Within DFT (r2SCAN), BaLaS<sub>4</sub>Sc<sub>2</sub>Se<sub>2</sub>Tl(010) surface (space group Cc) is found to have an ionization energy of 4.71 eV.
Within DFT (r2SCAN), theta-alumina (space group C2/m) (temperature: 300) is found to have a r2SCAN BTE lattice thermal conductivity along c at 300 K of 34.92 W/m·K and a phonon thermal conductivity divided by linear expansion coefficient at 300 K from r2SCAN of 8.38 MW/m. Experiment gives Al2O3 (phase not stated) a thermal conductivity of 0.35 W/(cm K), or 35 W/(m K) (along c, 298 K).
La<sub>2</sub>S<sub>2</sub>Si<sub>2</sub>Sr(10-17) surface (space group R-3m) was studied in DFT (r2SCAN), where its WF equals 2.63 eV.
NiZnAl4 (space group P4/mcc) was studied in DFT (r2SCAN), where its formation energy per atom equals -0.23 eV/atom.
Within Boltzmann transport with scattering in proportion to the density of states (r2SCAN's bands fitted to HSE06's, with spin-orbit coupling), GeSbScTe<sub>4</sub> (space group Pnma) (temperature: 900, bands: hse06, doping: 19) is found to have a thermopower at n = 10¹⁹ cm⁻³ and T = 900 K with a scattering rate proportional to the density of states of -228 μV/K and a thermopower at 900 K for 10¹⁹ cm⁻³ hole doping with a scattering rate proportional to the density of states of 283 μV/K.
Within r2SCAN+rVV10, HgIn2O4 (space group Fd-3m) is found to have a compression modulus of 147 GPa.
Within DFT-PBEsol, BaCaNi2H6 (space group Fm-3m) is found to have a modulus of elasticity in shear of 47 GPa and a modulus of elasticity in tension of 120 GPa.
Within Ziman's formula (on r2SCAN's electron-phonon coupling, with PBEsol's spin-orbit correction), PtHg (space group P4/mmm) is found to have a r2SCAN phonon-limited temperature coefficient of resistivity α at 300 K with any correction for spin-orbit coupling of 0.340 % per K.